| Formula | System | Theory | Remark | Result |
|---|---|---|---|---|
| Si substituting for Mo at the coincidence interface of tetragonal MoSi2(110) with N-terminated TiN(111) | one antisite atom per 0.71 nm², matched at 4:9 surface cells, rotated by 0.1°, TiN strained by 0.9% and 0.6% | RPBE | the same calculation in r2SCAN missed its lab check; an idealized interface, with no sites tried inside the TiN; the fracture surfaces are metastable | per-antisite change in the ideal work of separation (Rice–Wang), TiN fracture surface, negative if embrittling -1.83 eV |
| substitutional Co on the Si site at the Si-terminated CoSi₂(111)/Ta-terminated WC-type TaN(0001) coincidence interface | interface supercell with 7:12 surface cells, twist 10.9°, TaN strain components -2.2% and -2.2%, 1 antisite atom per 0.86 nm² | DFT-PBEsol | the same calculation in r2SCAN missed its lab check; an idealized interface, with no sites tried inside the TaN; the conductor would break within itself first | per-antisite change in the ideal work of separation (Rice–Wang), CoSi₂ fracture surface, negative if embrittling -0.42 eV |
| Al-for-Sc substitution at the coincidence-site-lattice interface of Al₃Sc(111) with O-terminated α-quartz SiO₂(0001) | interface supercell with 3:4 surface cells, twist 30°, SiO₂ strain components 1.7% and 1.7%, 1 antisite atom per 0.87 nm² | RPBE | the same calculation in r2SCAN missed its lab check; an idealized interface, with no sites tried inside the SiO2; the partner has distorted; a lower structure may exist; the conductor would break within itself first; the fracture surfaces are metastable; the bare oxygen-rich face may have a lower form | per-antisite change in the ideal work of separation (Rice–Wang), Al₃Sc fracture surface, negative if embrittling -0.42 eV |
| Ni occupying a Si site at the coincidence-site-lattice Σ5 (210)[001] symmetric tilt boundary in fluorite NiSi₂ | 1.30 nm² per antisite atom | RPBE | not checked against measurements; the cut leaves faces that lie above the crystal's plain ones | ΔW_sep per antisite atom (Rice-Wang, negative for embrittlement), antisite atom at its as-cleaved position 0.91 eV |
| substitutional Sc on the Al site at the Al₃Sc(111)/Ti(0001) coincidence interface | antisite density one per 0.87 nm², 1:4 coincidence cell, 0° rotation, Ti strained by -1.6% and -1.6% | DFT-r2SCAN | this method missed its lab check; an idealized interface, with no sites tried inside the Ti; the conductor would break within itself first | per-antisite change in the ideal work of separation (Rice–Wang), Al₃Sc fracture surface, negative if embrittling -0.53 eV; ΔW_sep/A, antisite atom on the Al₃Sc fracture surface -0.10 J/m2 |
| Ti substituting for Si at the metastable form of the coincidence interface of C54 TiSi2(001) with N-terminated TiN(111) | 1.38 nm² per antisite atom, 7:19 coincidence of surface unit cells, 4.2° in-plane rotation, strain in TiN of -3.1% and -3.6%, a-axis shortest and c-axis longest | DFT-PBEsol | the same calculation in r2SCAN missed its lab check; an idealized interface, with no sites tried inside the TiN; the clean interface may be only metastable; the fracture surfaces are metastable; the conductor would break within itself first | per-antisite change in the ideal work of separation (Rice–Wang), TiSi₂ fracture surface, negative if embrittling 1.79 eV |
| Ir substituting for Al at the metastable form of the coincidence interface of IrAl(110) with O-terminated α-quartz SiO2(0001) | interface supercell with 10:6 surface cells, twist 0°, SiO₂ strain components 1.4% and -0.6%, 1 antisite atom per 1.27 nm² | DFT-r2SCAN | this method missed its lab check; an idealized interface, with no sites tried inside the SiO2; the partner has distorted; the clean interface may be only metastable; the host has moments that may be an artifact; the conductor would break within itself first; the fracture surfaces are metastable; the bare oxygen-rich face may have a lower form | per-antisite change in the ideal work of separation (Rice–Wang), IrAl fracture surface, negative if embrittling -0.69 eV; ΔW_sep/A, antisite atom on the IrAl fracture surface -0.09 J/m2 |
| Al substituting for Cu at the coincidence interface of Al-terminated θ-CuAl2(001) with O-terminated α-quartz SiO2(0001) | one antisite atom per 1.08 nm², matched at 3:5 surface cells, rotated by 15°, SiO2 strained by 3.5% and -0.4% | RPBE | the same calculation in r2SCAN missed its lab check; an idealized interface, with no sites tried inside the SiO2; the partner has distorted; the conductor would break within itself first; the fracture surfaces are metastable; the bare oxygen-rich face may have a lower form | per-antisite change in the ideal work of separation (Rice–Wang), CuAl₂ fracture surface, negative if embrittling 0.13 eV |
| Al→Ni substitution (Al in place of Ni) at the Σ3 (111)[1-10] symmetric tilt GB in CsCl-structure NiAl | 0.57 nm² per antisite atom | RPBE | not checked against measurements; a lower, rearranged form isn't counted | ΔW_sep per antisite atom (Rice-Wang, negative for embrittlement), antisite atom at its as-cleaved position -0.57 eV |
| W-site Si at the commensurate tetragonal WSi₂(110)/TiN(111) heterointerface, N-terminated on the TiN side | interface supercell with 4:9 surface cells, twist 0.2°, TiN strain components 1.2% and 0.4%, 1 antisite atom per 0.71 nm² | DFT-r2SCAN | this method missed its lab check; an idealized interface, with no sites tried inside the TiN | per-antisite change in the ideal work of separation (Rice–Wang), WSi₂ fracture surface, negative if embrittling -2.16 eV; ΔW_sep/A, antisite atom on the WSi₂ fracture surface -0.49 J/m2 |
| Cu at the Al site of the metastable Σ5 (310)[001] symmetric tilt boundary in θ-phase CuAl₂ | 0.91 nm² per antisite atom | DFT-r2SCAN | not checked against measurements | ΔW_sep per antisite atom (Rice-Wang, negative for embrittlement), antisite atom at its as-cleaved position 0.45 eV; change in the work of separation per area (antisite atom left where the cleavage finds it) 0.08 J/m²; free-surface segregation energy from a substitutional site in bulk CuAl2 (negative if bound) (antisite atom left where the cleavage finds it) -0.30 eV |
| substitutional Ni on the Si site at the Si-terminated NiSi₂(111)/Ta-terminated WC-type TaN(0001) coincidence interface | interface supercell with 7:12 surface cells, twist 10.9°, TaN strain components -1% and -1%, 1 antisite atom per 0.88 nm² | RPBE | the same calculation in r2SCAN missed its lab check; an idealized interface, with no sites tried inside the TaN; the conductor would break within itself first | per-antisite change in the ideal work of separation (Rice–Wang), NiSi₂ fracture surface, negative if embrittling 0.11 eV |